Calculated properties

crystal, symmetry, case, theory, remark, result
zincblende boron monophosphide, -, "substitutional chromium impurity at the boron site, [defect] = 1×10²⁰ cm⁻³, q = -1, ignoring scattering from mobile carriers", r2SCAN + T-matrix and Boltzmann transport, this method missed its lab check on dopants that give free carriers, mean phonon-defect scattering rate (1.5 THz) 0.14 ns⁻¹; mean phonon-defect scattering rate (2 THz) 0.48 ns⁻¹; mean phonon-defect scattering rate (3 THz) 3.2 ns⁻¹; mean phonon-defect scattering rate (4 THz) 19 ns⁻¹; mean phonon-defect scattering rate (6 THz) 220 ns⁻¹; mean phonon-defect scattering rate (8 THz) 160 ns⁻¹
rutile tin(IV) oxide, #136, "substitutional iron impurity at the tin site, defect charge -1, spin moment 5 μB, concentration 1·10²⁰ cm⁻³, neglecting scattering by free electrons and holes", HSE06 (partly with r2SCAN force constants) + T-matrix and Boltzmann transport, the same calculation in r2SCAN missed its lab check on dopants that give free carriers; the defect's scattering is probably a little low; leaves out scattering by the defect's spin or reorientation, mean phonon-defect scattering rate (1.5 THz) 0.35 ns⁻¹; mean phonon-defect scattering rate (2 THz) 1.1 ns⁻¹; mean phonon-defect scattering rate (3 THz) 6.5 ns⁻¹; mean phonon-defect scattering rate (4 THz) 26 ns⁻¹; mean phonon-defect scattering rate (6 THz) 17 ns⁻¹; mean phonon-defect scattering rate (8 THz) 20 ns⁻¹
IGZO, #160, "substitutional arsenic impurity at the gallium site, ordered structure, neutral charge state, defect concentration 1×10²⁰ cm⁻³", HSE06 (partly with r2SCAN force constants) + T-matrix and Boltzmann transport, "the same calculation in r2SCAN missed its lab check; the real, disordered material conducts heat much less well", mean phonon-defect scattering rate (0.5 THz) 0.073 ns⁻¹; mean phonon-defect scattering rate (1 THz) 1.6 ns⁻¹; mean phonon-defect scattering rate (1.5 THz) 18 ns⁻¹
3C-carborundum, #216, "interstitial manganese atom, defect charge +2, spin moment 5 μB, concentration 1·10²⁰ cm⁻³, neglecting scattering by free electrons and holes", HSE06 (partly with r2SCAN force constants) + T-matrix and Boltzmann transport, the same calculation in r2SCAN missed its lab check on dopants that give free carriers; the defect's scattering is probably a little low; leaves out scattering by the defect's spin or reorientation, mean phonon-defect scattering rate (2 THz) 0.38 ns⁻¹; mean phonon-defect scattering rate (3 THz) 2.5 ns⁻¹; mean phonon-defect scattering rate (4 THz) 12 ns⁻¹; mean phonon-defect scattering rate (6 THz) 190 ns⁻¹; mean phonon-defect scattering rate (8 THz) 150 ns⁻¹; mean phonon-defect scattering rate (12 THz) 140 ns⁻¹
wurtzite AlN, P63mc, "interstitial P, charge +5, no free-carrier scattering, 1e20 defects/cm³", r2SCAN + T-matrix and Boltzmann transport, this method missed its lab check on dopants that give free carriers; the defect's scattering is probably a little low; its structure depends on the supercell's size, mean phonon-defect scattering rate (2 THz) 1.4 ns⁻¹; mean phonon-defect scattering rate (3 THz) 9.2 ns⁻¹; mean phonon-defect scattering rate (4 THz) 40 ns⁻¹; mean phonon-defect scattering rate (6 THz) 220 ns⁻¹; mean phonon-defect scattering rate (8 THz) 270 ns⁻¹; mean phonon-defect scattering rate (12 THz) 370 ns⁻¹
beta-gallium sesquioxide, #12, "substitutional potassium impurity at the gallium site, 1×10²⁰ defects per cm³ on octahedral gallium sites, each of charge -2, ignoring scattering by free electrons and holes", PBEsol (partly with r2SCAN force constants) + T-matrix and Boltzmann transport, the same calculation in r2SCAN missed its lab check on dopants that give free carriers; the defect's scattering is probably a little low; the longest shear waves are probably too slow, mean phonon-defect scattering rate (1 THz) 1.0 ns⁻¹
zincblende aluminum monophosphide, #216, "substitutional ruthenium impurity at the aluminum site, [defect] = 1×10²⁰ cm⁻³, q = +1, ignoring scattering from mobile carriers", r2SCAN + T-matrix and Boltzmann transport, this method missed its lab check on dopants that give free carriers; the defect's scattering is probably a little low, mean phonon-defect scattering rate (1 THz) 0.27 ns⁻¹; mean phonon-defect scattering rate (1.5 THz) 1.7 ns⁻¹; mean phonon-defect scattering rate (2 THz) 8.0 ns⁻¹; mean phonon-defect scattering rate (3 THz) 140 ns⁻¹; mean phonon-defect scattering rate (4 THz) 87 ns⁻¹; mean phonon-defect scattering rate (6 THz) 64 ns⁻¹
indium monophosphide, -, "substitutional potassium impurity at the indium site, charge state -2, off-center K, free-carrier scattering neglected, defect concentration 1×10²⁰ cm⁻³", HSE06 (partly with r2SCAN force constants) + T-matrix and Boltzmann transport, the same calculation in r2SCAN missed its lab check on dopants that give free carriers; the defect's scattering is probably a little low, mean phonon-defect scattering rate (0.5 THz) 0.24 ns⁻¹; mean phonon-defect scattering rate (1 THz) 6.4 ns⁻¹; mean phonon-defect scattering rate (1.5 THz) 130 ns⁻¹; mean phonon-defect scattering rate (2 THz) 80 ns⁻¹; mean phonon-defect scattering rate (3 THz) 60 ns⁻¹